Calculated properties

Calculations on the Zr-Cd compound Zr₂Cd₃ [I4/mmm, No. 139] with PBEsol yield a net moment of 0.00 μB per atom.

Calculations on Nb₂RePtB₅ (niobium rhenium platinum boride) [P-3m1, No. 164] with r2SCAN yield a net moment of 0.00 μB per atom.

Calculations on Lu₃HfN₄ (lutetium hafnium nitride) [R-3m, No. 166] with r2SCAN yield a net moment of 0.00 μB per atom.

Calculations on Y₇ScO₁₂ (yttrium scandium oxide) [C2/c, No. 15] with r2SCAN yield a net moment of 0.00 μB per atom.

With PBEsol, we obtain for W5Re2C7 [Amm2] a net moment of 0.00 μB per atom.

Calculations on Nd₄Si₂O₇S₃ [I4₁/amd, No. 141] with r2SCAN (remark: 4f moments left out) yield a net moment of 0.00 μB per atom.

Calculations on Ba₄Nb₁₂O₁₉ (barium niobium oxide) [Pmmm, No. 47] with r2SCAN yield a net moment of 0.00 μB per atom.

With HSE06, we obtain for Sc₂GeO₅ [Pnnm, No. 58] a net moment of 0.00 μB per atom.